DFT results

Calculations on an O atom (bonded to 2 In and 2 Zn; 2.72 Å from the defect) at an O vacancy holding two H (charge +2; as one H on metal and a hydroxyl; the missing O was bonded to 1 In and 3 Zn; nearest metals Zn at 1.9 Å, Zn at 2.0 Å, Zn at 2.4 Å, In at 2.6 Å and Ga at 3.1 Å) in a-InGaZnO (In:Ga:Zn = 1:1:4) with r²SCAN (remark: not checked against measurements; a learned potential made the glass; without the cell's charged background, about 0.2 eV higher per unit of positive charge; with the core hole its sign may differ) yield an O 1s XPS binding energy shift (initial-state approximation) referenced to the mean of all O sites in the defect-free film of 0.54 eV and an initial-state chemical shift of the O 1s XPS binding energy from the same atom's defect-free value of 0.58 eV.
With r²SCAN, we obtain for an O atom (bonded to 3 Zn; 3.62 Å from the defect) at an O vacancy holding one H (charge +1; as H on metal; the missing O was bonded to 2 In and 1 Zn; nearest metals Zn at 1.9 Å, In at 1.9 Å, In at 2.1 Å, Zn at 3.4 Å and Zn at 3.5 Å) in a-In-Zn-O (cation ratio In:Zn = 1:1) (remark: not checked against measurements; a learned potential made the glass; without the cell's charged background, about 0.2 eV higher per unit of positive charge; with the core hole its sign may differ) an O 1s XPS binding energy shift (initial-state approximation) referenced to the mean of all O sites in the defect-free film of -0.30 eV and an initial-state chemical shift of the O 1s XPS binding energy from the same atom's defect-free value of 0.05 eV.
With r²SCAN, we obtain for an O atom (bonded to 2 In and 1 Ga; 3.32 Å from the defect) at interstitial H (charge +1; as a hydroxyl; nearest metals Zn at 2.4 Å, In at 2.5 Å, Ga at 2.6 Å, Ga at 2.9 Å and In at 2.9 Å) in a-InGaZnO (In:Ga:Zn = 3:1:2) (remark: not checked against measurements; a learned potential made the glass; includes a lasting rearrangement of the glass; without the cell's charged background, about 0.2 eV higher per unit of positive charge; with the core hole its sign may differ) an O 1s XPS binding energy shift (initial-state approximation) referenced to the mean of all O sites in the defect-free film of -0.23 eV and an initial-state chemical shift of the O 1s XPS binding energy from the same atom's defect-free value of 0.01 eV.
Calculations on an O atom (bonded to 3 In and 1 Ga; 3.86 Å from the defect) at an O vacancy (charge +2; the missing O was bonded to 1 In and 3 Zn; nearest metals Zn at 2.0 Å, In at 2.2 Å, Zn at 2.4 Å, Zn at 2.7 Å and Zn at 3.3 Å) in InGaZnO4 (amorphous) with r²SCAN (remark: not checked against measurements; a learned potential made the glass; includes a lasting rearrangement of the glass; without the cell's charged background, about 0.2 eV higher per unit of positive charge; with the core hole its sign may differ) yield an O 1s XPS binding energy shift (initial-state approximation) referenced to the mean of all O sites in the defect-free film of -0.07 eV and an initial-state chemical shift of the O 1s XPS binding energy from the same atom's defect-free value of -0.06 eV.